Within PBEsol, OsCu5 in #65 is found to have a bulk modulus of 202 GPa.
Within MACE-MPA-0 (machine-learned potential), Ca2GdO3 in #164 (remark: not the ground state) is found to have a bulk modulus of 103 GPa.